First-principles data

We ran PBEsol on GaAl4NAs4 (Cm) and found that its B0 is 83 GPa.